r²SCAN gives As₂Li₃Pr (space group P3̄m1) a conduction-band density-of-states effective mass of 0.84 m₀, a conduction-band effective DOS at 300 K of 1.9e+19 cm⁻³, an energy offset of the second conduction band from the first of 2.31 eV, a hole effective mass m_p* of 0.33 m₀, a density of states effective mass of holes of 0.54 m₀ and an effective DOS N_v (T = 300 K) of 9.8e+18 cm⁻³.